Calculated properties

Formula  Symmetry  System  Theory  E<sub>vac</sub> − E<sub>CBM</sub> [eV]
Zn2SSe  Pmc21  (010) surface, 6.8 Å film  GGA-PBE  3.83